[r2SCAN with semicore states] amorphous InGaZnO4 quenched at 3 K/ps, Zn atom (bonded to 4 O at 1.89 to 2.12 Å), defect-free, melt-quenched sample 4 (remark: such values missed their lab check; a learned potential made the glass; the sign means little, as η is near 1): electric quadrupole interaction constant C_Q(⁶⁷Zn) = 32.5 MHz
[r2SCAN] pair of C49-ZrSi2(001) leads joined through 7.3 × 10¹⁴ atoms cm⁻² of chlorine, lower layer first, close-packed rows parallel (remark: an idealized interface; a lower structure may exist): Bader charge transfer per unit area, Cl (positive when the Cl donates electrons) = -5.1 e/nm²
[rev-vdW-DF2] reaction Ru(tmm)(CO)3* → Ru(CH2C(CH)CH2)(CO)3* + H* on Al-terminated RuAl(100), tmm: trimethylenemethane (remark: this method puts whole depositions too far uphill): reaction energy E_rxn, non-interacting separate adsorbates = -1.30 eV
[ωB97M-V//ωB97X-D3(BJ)] gaseous IrCp(C2Me2), name: (2-butyne)(cyclopentadienyl)iridium: contribution of iridium 5d atomic orbitals to the molecular orbital that loses an electron on vertical ionization = 84 %, contribution of carbon 2p atomic orbitals to the molecular orbital that loses an electron on vertical ionization = 14 %, rms radius of the orbital vacated by ionization without geometry relaxation = 1.4 Å
[B2GP-PLYP-D3(BJ)//ωB97X-D3(BJ)] the gas-phase dissociation CoClBr → CoCl + Br (remark: not checked against measurements; spin-contaminated; an electronic state is unsure): bond dissociation energy at 0 K = 4.03 eV
[r2SCAN+rVV10//rev-vdW-DF2] reaction MoO(OH)* + H* → MoO* + H2O* on Mo/Si-terminated tetragonal MoSi2(110) (remark: this method puts whole depositions too far uphill): reaction energy E_rxn, non-interacting separate adsorbates = 1.57 eV
[harmonic transition-state theory on rev-vdW-DF2] reaction MoCp2Cl2* + Zn* → MoCp2Cl* + ZnCl* on Mo(110) (remark: this method missed its lab check on barriers; the path may rise further; the barrier may be far too high, as the path may not begin at the reactant's lowest pose; only an estimate, as no saddle converged): log10 of the forward reaction rate per site in s⁻¹ at unit coverages and 200 °C = -13.7, log10 of the forward reaction rate per site in s⁻¹ at unit coverages and 300 °C = -8.9, log10 of the forward reaction rate per site in s⁻¹ at unit coverages and 400 °C = -5.6, log10 of the reverse rate coefficient in s⁻¹ per surface site at 300 °C, for unit coverages of the reacting species = -32.3
[a collision-limit estimate on PBE0-D3(BJ)] gas-phase reaction [PbBr2]2 → 2 PbBr2 (remark: not checked against measurements): log10 of an upper bound on the high-pressure rate constant in s⁻¹ at 200 °C = 5.4, log10 of an upper bound on the high-pressure rate constant in s⁻¹ at 300 °C = 7.8, log10 of an upper bound on the high-pressure rate constant in s⁻¹ at 400 °C = 9.5
[HSE06] C (Fd-3m), Pd on C's site (remark: less sure for a partly filled d or f shell; the host's gap may be too narrow): E(2+/+) - E_VBM = 1.00 eV, E_CBM - E(2+/+) = 4.30 eV, E(+/0) - E_VBM = 2.27 eV, E_CBM - E(+/0) = 3.03 eV, E(0/-) - E_VBM = 3.38 eV, E_CBM - E(0/-) = 1.92 eV
[a collision-limit estimate on PBE0-D3(BJ)] gas-phase reaction PH2(NHtBu) → PH2 + NHtBu (remark: not checked against measurements): log10 of an upper bound on the high-pressure rate constant in s⁻¹ at 200 °C = -13.2, log10 of an upper bound on the high-pressure rate constant in s⁻¹ at 300 °C = -7.6, log10 of an upper bound on the high-pressure rate constant in s⁻¹ at 400 °C = -3.6
[HSE06 on r2SCAN geometries] amorphous In-Ga-Zn oxide (In:Ga:Zn = 1:1:4), O atom (bonded to 1 In, 1 Ga and 2 Zn; 2.99 Å from the defect) at an O vacancy holding one H (charge -1; as H on metal; the missing O was bonded to 1 In, 1 Ga and 1 Zn; nearest metals Ga at 2.0 Å, In at 2.1 Å, Zn at 2.4 Å, In at 3.2 Å and Zn at 3.5 Å) (remark: such values missed their lab check; a learned potential made the glass; it may ionize in a larger cell; metals trap two of the electrons, and in HSE06 such forms are almost never as stable as charge +1): C_Q (e²qQ/h) of ¹⁷O = -1.98 MHz
[r2SCAN] Mn at the symmetric tilt GB in hcp Ru with boundary plane (10-12) and tilt axis [1-210], sitting substitutionally on Ru positions, solute excess counted as 5.84 solute atoms per nm² (remark: the functionals differ on the solute's moment): moment on the Mn solute atom = 2.88 Bohr magnetons
[ωB97X-D3(BJ)] post-reactive complex for IrCl3 + Al(CH3)3 → Ir(CH3)Cl2 + Al(CH3)2Cl (ligand exchange, gas phase), spin triplet: r_Al–Cl (bond formed during the reaction) = 2.16 Å, Mayer bond order for the aluminum–chlorine bond established in the course of the reaction = 0.98
[rev-vdW-DF2] reaction Ir(hfac)(CO)2* + O* → Ir(CO)2* + CF3C(O)2CHC(CF3)O* on Ir(211), hfac: hexafluoroacetylacetonate (remark: this method puts whole depositions too far uphill): reaction energy E_rxn, non-interacting separate adsorbates = 0.24 eV
[optB88-vdW//r2SCAN+rVV10] Cu2O(100) with 5.6 bridging OH per nm² (a model of copper's native oxide), reaction O-H* + CoCp(CO)2 → O-Co(CO)2* + CpH (CoCp(CO)2 = dicarbonyl(cyclopentadienyl)cobalt), 1.43 nm² cell (remark: not checked against measurements): reaction energy from the separated reactants to the adsorbed products = 0.15 eV, energy of the separated products relative to the separated reactants, with surface annealing = 0.60 eV
[RPBE//rev-vdW-DF2] dissociation of adsorbed CH3OH into adsorbed CH3O and H on Mo/N-terminated β-Mo2N(001): forward activation barrier from the adsorbed reactant = 0.70 eV, saddle-point energy with respect to the gaseous reactant = 0.37 eV
[PBEsol + defect scattering theory] osmium monosilicide (OsSi) (Pm-3m, #221), O substituting for Os in an off-center position (remark: not checked against measurements; may not be converged with the cell's size; spin-orbit coupling would change it): Δρ0/c in the dilute limit = 10.6 μΩ cm per at.%
[r2SCAN+rVV10] N-covered Al(111) at a coverage of 3.6 N atoms/nm², starting from the clean surface, 0.83 nm² supercell (remark: a rebuilt layer, which a real surface needn't reach; from a provisional projection): average N–Al ICOHP of added N bonded to 3 Al = -6.48 eV, ICOBI_avg (N–Al) for added N with 3 N–Al bonds = 0.78
[r2SCAN+rVV10] 2H-molybdenum disulfide, Al interstitial (Al(i)): Q_Bader(Al), q = +3 = 2.38 e, Q_Bader(Al), q = +2 = 2.26 e, Q_Bader(Al), q = +1 = 2.12 e
[r2SCAN] amorphous InGaZnO_x (In/Ga/Zn molar ratio 5/1/3), O atom (bonded to 4 In; to 3 In without the defect; 2.72 Å from the defect) at interstitial H (charge -1; as H on metal; nearest metals In at 1.9 Å, In at 1.9 Å, In at 2.5 Å, In at 2.8 Å and Zn at 3.3 Å) (remark: not checked against measurements; a learned potential made the glass; usually not the lowest form at this charge; without the cell's charged background, about 0.2 eV higher per unit of positive charge; with the core hole its sign may differ): ΔEB(O 1s, initial state) with respect to the pristine-film O average = -0.49 eV, O 1s BE shift (initial state only, same atom, defective minus pristine) = -0.10 eV
[r2SCAN with semicore states] amorphous InGaZnO_x (In/Ga/Zn molar ratio 2/3/1), In atom (bonded to 6 O at 2.08 to 2.30 Å), defect-free, melt-quenched sample 1 (remark: such values missed their lab check, which had only other elements; a learned potential made the glass): ¹¹⁵In quadrupole coupling C_Q (eQV_zz/h) = -292 MHz
[HSE06+D3(BJ)//r2SCAN+rVV10] 2-atom Mo nanocluster on the CH3-capped Si(111) surface, one CH3 per top Si atom, minimum-energy configuration found, non-reacted with the surface (remark: the same calculation in r2SCAN+rVV10 missed its lab check; an atom lies within the surface; includes the cost of raising sunken adatoms to the surface; rests on an intact structure that is metastable against reacting with the surface): Eb = [n E_adatom/slab − E_cluster/slab − (n − 1) E_slab]/n = -0.51 eV, adatom detachment energy (one atom, final state an isolated adatom) = -1.02 eV
[rev-vdW-DF2] reaction Ni(tmeda)(CH3)Cl* → Ni(tmeda)Cl* + CH3* on Al/Ni-terminated NiAl(110), tmeda: tetramethylethylenediamine (remark: the saddle has no imaginary mode on a rigid slab): breaking Ni-C bond distance at the TS = 2.25 Å, Q_ads^TS (Bader, net) = -1.49 e, ΔZPE‡ (forward) = -0.07 eV
[HSE06] regular Si-Si bond with added F near the interface of Si4O5N2 on Si(001), 1.0 Å from interface 1 on the Si side (remark: one site in one model; the defect moves or rebonds away from this site): integrated spin density in charge state 0 = 1 Bohr magnetons, shortest bond length of the F atom, to Si, charge state 0 = 1.616 Å, intrinsic atomic orbital charge, F atom, q = 0 = -0.54 e, peak single-atom spin from Hirshfeld population analysis, on Si, in the 0 charge state = 0.47 Bohr magnetons